DFT results

[r²SCAN] anatase TiO2 (I41/amd) doped with Ge on 1.56% of the Ti sites (4.6×10²⁰ cm⁻³), periodic impurity array (q = 0), undoped r2SCAN latt. params., site sym. -42m (remark: not checked against measurements): average Ge nearest-neighbor distance = 1.894 Å, length of the shortest bond to germanium = 1.891 Å, d_max(Ge–NN) = 1.896 Å, displacement of the Ge atom from its ideal lattice site = 0.00 Å, mean undoped-host bond length at the substitution site = 1.951 Å